{"compound": "interface between amorphous La0.8Ti0.2O1.37N0.15 and 4H-SiC", "method": "dielectric-dependent PBE0", "remark": "a learned potential made the glass", "calculated insulator band gap [eV]": 4.384}
{"compound": "interface between amorphous Al0.8La0.2O1.09N0.27 and GaN", "method": "dielectric-dependent PBE0", "remark": "a learned potential made the glass", "calculated insulator band gap [eV]": 5.295}
{"compound": "interface between amorphous Ba0.5Y0.5O1.07N0.12 and Si", "method": "dielectric-dependent PBE0", "remark": "a learned potential made the glass; this method failed its lab check", "calculated insulator band gap [eV]": 3.263}
{"compound": "interface between amorphous Y0.6Be0.4O1.3 and GaN", "method": "dielectric-dependent PBE0", "remark": "a learned potential made the glass", "calculated insulator band gap [eV]": 6.345}
{"compound": "interface between amorphous P0.8Hf0.2O1.75N0.44 and GaN", "method": "dielectric-dependent PBE0", "remark": "a learned potential made the glass", "calculated insulator band gap [eV]": 7.769}
{"compound": "interface between amorphous Ta2O5 and Si", "method": "dielectric-dependent PBE0", "remark": "a learned potential made the glass; this method failed its lab check", "calculated insulator band gap [eV]": 5.679}
{"compound": "interface between amorphous Be0.7Hf0.3O1.3 and 4H-SiC", "method": "dielectric-dependent PBE0", "remark": "a learned potential made the glass", "calculated insulator band gap [eV]": 7.111}
{"compound": "interface between amorphous Zr0.1Hf0.9O2 and 1L WS2", "method": "dielectric-dependent PBE0", "remark": "a learned potential made the glass; this method failed its lab check", "calculated insulator band gap [eV]": 6.124}